LDA gives the (11-20) surface of Cr1 Mo2 N4 W1 (space group P-3m1) (7.0 Å slab) (remark: doubtful) a mean distance to the closest neighbouring atom of 2.020 Å, a separation of the film's two opposite outermost atomic planes of 5.479 Å and a shortest interatomic distance of 1.877 Å.
GGA-PBEsol gives the (110) surface of Ag1 Al2 Cu1 (space group Pmmm) (6.1 Å slab) a mean distance to the closest neighbouring atom of 2.598 Å, a separation of the film's two opposite outermost atomic planes of 4.253 Å and a shortest interatomic distance of 2.514 Å.
GGA-PBEsol gives the (11-20) surface of C1 N1 Nb1 Ta1 (space group R3m) (7.8 Å slab) a mean distance to the closest neighbouring atom of 2.093 Å, a separation of the film's two opposite outermost atomic planes of 6.332 Å and a shortest interatomic distance of 2.056 Å.
LDA gives the (11-20) surface of ordered Cd0.5Zn0.5Se (space group R3m) (6.1 Å slab) a mean distance to the closest neighbouring atom of 2.424 Å, a separation of the film's two opposite outermost atomic planes of 4.599 Å and a shortest interatomic distance of 2.356 Å.
rev-vdW-DF2 predicts that a sheet of TiCrCl6 (space group C2) (2 layers) has a mean distance to the closest neighbouring atom of 2.369 Å, a distance between the outermost atomic planes of 8.532 Å and an average spacing between adjacent layers of 5.809 Å.
GGA-PBEsol gives a slab cut parallel to the (111) plane of Ag3 Mg1 (approx. thickness 7 Å, Ti instead of the outermost Mg) a mean distance to the closest neighbouring atom of 2.872 Å, a distance between the outermost atomic planes of 4.710 Å and a separation between a replacement atom and the closest atom in the rest of the thin film of 2.885 Å.
GGA-PBE predicts that the (010) surface of FeNiB2 (space group Amm2) (4.4 Å film) has a mean distance to the closest neighbouring atom of 1.932 Å, a separation of the film's two opposite outermost atomic planes of 2.924 Å and a shortest interatomic distance of 1.743 Å.
GGA-PBEsol gives the (11-20) surface of manganese antimonide (space group P6_3/mmc) (8.0 Å slab) a mean distance to the closest neighbouring atom of 2.654 Å, a separation of the film's two opposite outermost atomic planes of 6.196 Å and a shortest interatomic distance of 2.647 Å.